Simulation summary

Formula & Space group & Case & Method & Remark & Result \\
\hline
ordered Hf0.5Zr0.5O2 & #7 & (H_i–Ga_Hf) defect complex, polar orthorhombic phase, Hf and Zr in alternate (001) planes, charge -2, C1 symmetry, local vibrational mode: the highest of 3 & r2SCAN & the structure may be metastable in r2SCAN & isotope shift of the harmonic wavenumber (D in place of the defect's H) -437.3 cm-1; harmonic H/D wavenumber ratio (D in place of the defect's H) 1.399 \\
4H-SiC & - & (O_i–O_i) defect complex, 4H polytype, charge -2, Cs symmetry, local vibrational mode: the only one found about its light atoms, an asymmetric C-O-Si stretch & r2SCAN & - & isotope shift of the harmonic wavenumber (¹⁸O in place of ¹⁶O at both of the defect's O) -41.9 cm-1; isotope shift of the harmonic wavenumber (¹³C in place of ¹²C at a C 1.44 Å from the defect's O) -10.4 cm-1 \\
β-Si3N4 & P63/m & C on N's site next to interstitial O, charge +1, Cs symmetry, local vibrational mode: the highest of 2, mainly a stretch of O-C & r2SCAN & - & isotope shift of the harmonic wavenumber (¹³C in place of ¹²C at the defect's C) -32.9 cm-1; isotope shift of the harmonic wavenumber (¹⁸O in place of ¹⁶O at the defect's O) -46.5 cm-1 \\
monoclinic HfO2 & P21/c & Si on Hf's site next to interstitial H, charge -1, C1 symmetry, local vibrational mode: the 4th highest of 6, a bend or wag of H across its bond to Si & r2SCAN & its lab check passed, but had no case like this & isotope shift of the harmonic wavenumber (³⁰Si in place of ²⁸Si at the defect's Si) -5.9 cm-1; isotope shift of the harmonic wavenumber (¹⁸O in place of ¹⁶O at an O 1.63 Å from the defect's Si) -3.2 cm-1 \\
diamond (C) & - & H_i, charge -1, D3d symmetry, local vibrational mode: the highest of 2 & r2SCAN & rough, as the stretch pulls hard on its neighbours & isotope shift of the harmonic wavenumber (D in place of the defect's H) -673.3 cm-1; harmonic H/D wavenumber ratio (D in place of the defect's H) 1.385 \\
α-Al2O3 & - & (H_i–Zr_Al) defect complex, charge 0, C3 symmetry, local vibrational mode: the highest of 2, mainly a stretch of Zr-H & r2SCAN & - & isotope shift of the harmonic wavenumber (D in place of the defect's H) -663.4 cm-1; harmonic H/D wavenumber ratio (D in place of the defect's H) 1.403 \\
c-Si & - & (C_i–Te_Si) defect complex, charge +2, C1 symmetry, local vibrational mode: the 4th highest of 5, mostly of atoms other than the defect's C & r2SCAN & - & isotope shift of the harmonic wavenumber (¹³C in place of ¹²C at the defect's C) -0.8 cm-1 \\
alpha-quartz SiO2 & - & (P_Si–B_Si) defect complex, charge 0, C1 symmetry, local vibrational mode: the 4th highest of 6, mainly a stretch of O-P, in a phonon gap & r2SCAN & its lab check passed, but had no case like this & isotope shift of the harmonic wavenumber (¹⁸O in place of ¹⁶O at an O 1.58 Å from the defect's P) -30.1 cm-1 \\
bixbyite In2O3 & #206 & (H_i–C_O) defect complex, charge +1, C1 symmetry, local vibrational mode: the highest of 6, mainly a stretch of C-H & r2SCAN & - & isotope shift of the harmonic wavenumber (D in place of the defect's H) -764.0 cm-1; harmonic H/D wavenumber ratio (D in place of the defect's H) 1.366; isotope shift of the harmonic wavenumber (¹³C in place of ¹²C at the defect's C) -7.5 cm-1 \\
wurtzite GaN & - & (N_i–N_i) defect complex, charge +2, Cs symmetry, local vibrational mode: the 5th highest of 8 found about its light atoms, in a phonon gap & r2SCAN & its lab check passed, but had no case like this; the defect has a further local mode, which wasn't calculated & isotope shift of the harmonic wavenumber (¹⁵N in place of ¹⁴N at both of the defect's N) -2.5 cm-1 \\
diamond-cubic Ge & Fd-3m & interstitial O next to interstitial O, at the measured lattice, charge 0, Cs symmetry, local vibrational mode: the 2nd highest of 4, shared by the defect's O and O & r2SCAN & - & isotope shift of the harmonic wavenumber (¹⁸O in place of ¹⁶O at both of the defect's O) -39.4 cm-1 \\
β-Ga2O3 & #12 & (C_O–C_O) defect complex, charge -2, at a 3-fold site of O, Ci but nearly C2h symmetry, local vibrational mode: the highest of 3, shared by the defect's C and C & r2SCAN & its lab check passed, but had no case like this & isotope shift of the harmonic wavenumber (¹³C in place of ¹²C at both of the defect's C) -34.5 cm-1 \\
hafnon (HfSiO4) & - & (H_i–N_O) defect complex, charge 0, C1 symmetry, local vibrational mode: the highest of 3, mainly a stretch of N-H & r2SCAN & - & isotope shift of the harmonic wavenumber (D in place of the defect's H) -913.0 cm-1; harmonic H/D wavenumber ratio (D in place of the defect's H) 1.372; isotope shift of the harmonic wavenumber (¹⁵N in place of ¹⁴N at the defect's N) -6.7 cm-1 \\